Task: estimate the DFT (r2SCAN) result for OsPbF6 in R-3, rhombohedral (remark: without LO-TO splitting).
Answer: highest phonon wavenumber at q = 0 (without LO–TO splitting) 618 cm⁻¹

Q: What does PET-MAD-S 1.6 (machine-learned potential) give for Al2NaLiSe4 in I-42m, tetragonal (remark: without LO-TO splitting)?
A: The highest phonon wavenumber at q = 0 (without LO–TO splitting) is 420 cm⁻¹.

Q: What does MACE-MPA-0 (machine-learned potential) give for PrLiS2 in R-3m, rhombohedral (remark: without LO-TO splitting)?
A: The highest phonon wavenumber at q = 0 (without LO–TO splitting) is 269 cm⁻¹.

Task: estimate the MACE-MPA-0 (machine-learned potential) result for Ni2SrSiGe in I4mm, tetragonal (remark: without LO-TO splitting).
Answer: highest phonon wavenumber at q = 0 (without LO–TO splitting) 283 cm⁻¹